DFT results

At the OFR2 level, hexagonal Al3Cu2IrY3 (space group P-62m) shows an average volume per atom of 18.9 Å³/atom.